DFT results

| compound | system | functional | remark | result |
|---|---|---|---|---|
| amorphous Ga-Zn oxide (Ga:Zn = 1:5) | metal with a share of the trapped electrons at an O vacancy holding one H (charge -1; with two electrons trapped on metals) | HSE06 ΔSCF on r²SCAN geometries | not checked against measurements; a learned potential made the glass; without the cell's charged background, about 0.2 eV higher per unit of positive charge; some sites may ionize in a larger cell; some sites aren't minima in HSE06; most sites are probably less stable than at charge +1 | Zn 2p core-level shift (CLS) averaged over 31 Zn sites and referenced to the mean Zn binding energy in the defect-free film -0.14 eV; Zn 2p XPS binding-energy shift from the element's average in the defect-free film (lowest of 31 sites occupied by Zn) -0.79 eV; Zn 2p binding energy minus its mean over Zn atoms in the defect-free film, highest of 31 sites where the atom in question is Zn 0.54 eV; average Zn 2p binding energy shift of the 3 Zn atoms coordinated by 2 O, with respect to the Zn average in the defect-free film -0.01 eV; Zn 2p XPS binding energy shift from the zinc average of the defect-free film, mean of the 6 sites coordinated to 2 O and 1 H 0.13 eV; average Zn 2p binding energy shift of the 19 Zn atoms coordinated by 3 O, with respect to the Zn average in the defect-free film -0.25 eV |
| amorphous 2:1:3 indium-gallium-zinc oxide | Zn atom (neighbours O at 1.88, 1.92, 2.10 and 2.11 Å; nearest metal Zn at 2.76 Å; 2.46 Å from the defect) at interstitial H (charge +1; as a hydroxyl; nearest metals Zn at 2.4 Å, Zn at 2.5 Å, Zn at 2.6 Å, Ga at 2.9 Å and Zn at 3.2 Å) | r²SCAN ΔSCF | not checked against measurements; a learned potential made the glass; includes a lasting rearrangement of the glass; without the cell's charged background, about 0.2 eV higher per unit of positive charge | Zn 2p binding energy relative to the average for zinc in the defect-free film -0.04 eV |
| amorphous In-Zn-O with In:Zn = 1:5 | Zn atom (neighbours O at 1.88, 2.03 and 2.20 Å; H at 1.56 Å; nearest metal Zn at 2.59 Å; 1.56 Å from the defect) at an O vacancy holding one H (charge -1; as H on metal; the missing O was bonded to 1 In and 3 Zn; nearest metals Zn at 1.6 Å, Zn at 1.9 Å, In at 2.1 Å, Zn at 2.5 Å and Zn at 3.1 Å) | r²SCAN ΔSCF | not checked against measurements; a learned potential made the glass; it may ionize in a larger cell; metals trap two of the electrons, and in HSE06 such forms are almost never as stable as charge +1; without the cell's charged background, about 0.2 eV higher per unit of positive charge | Zn 2p binding energy relative to the average for zinc in the defect-free film 0.25 eV |
| amorphous In-Ga-Zn oxide (In:Ga:Zn = 5:1:6) | Zn atom (with a share of the trapped electrons; neighbours O at 1.96, 2.04 and 2.07 Å; nearest metal Zn at 2.36 Å; 3.18 Å from the defect) at interstitial H (charge -1; as a hydroxyl; nearest metals Zn at 2.3 Å, In at 2.5 Å, Ga at 2.8 Å, In at 3.0 Å and Zn at 3.2 Å) | HSE06 ΔSCF on r²SCAN geometries | not checked against measurements; a learned potential made the glass; it may ionize in a larger cell; metals trap two of the electrons, and in HSE06 such forms are almost never as stable as charge +1; includes a lasting rearrangement of the glass; without the cell's charged background, about 0.2 eV higher per unit of positive charge | Zn 2p binding energy relative to the average for zinc in the defect-free film -0.22 eV |
| amorphous Ga-Zn-O with Ga:Zn = 1:1 | Zn atom (neighbours O at 1.87, 1.96, 1.99 and 1.99 Å; nearest metal Zn at 2.84 Å), no defects, quench #6 | HSE06 ΔSCF on r²SCAN geometries | not checked against measurements; a learned potential made the glass | Zn 2p binding energy relative to the average for zinc in the defect-free film 0.16 eV |
| amorphous 1:3:6 indium-gallium-zinc oxide | Zn atom (neighbours O at 1.87, 1.90, 1.97 and 2.29 Å; nearest metal Ga at 2.91 Å), no defects, quench #5 | HSE06 ΔSCF on r²SCAN geometries | not checked against measurements; a learned potential made the glass | Zn 2p binding energy relative to the average for zinc in the defect-free film 0.48 eV |
| amorphous 1:1:4 indium-gallium-zinc oxide | Zn atom (with a share of the trapped electrons; neighbours O at 1.95, 2.03 and 2.05 Å; nearest metal Ga at 2.41 Å; 2.92 Å from the defect) at an O vacancy holding one H (charge -1; as H on metal; the missing O was bonded to 2 Ga and 2 Zn; nearest metals Zn at 1.3 Å, Ga at 1.9 Å, Ga at 2.4 Å, Zn at 2.5 Å and Zn at 2.9 Å) | HSE06 ΔSCF on r²SCAN geometries | not checked against measurements; a learned potential made the glass; metals trap two of the electrons, and in HSE06 such forms are almost never as stable as charge +1; without the cell's charged background, about 0.2 eV higher per unit of positive charge | Zn 2p binding energy relative to the average for zinc in the defect-free film -0.15 eV |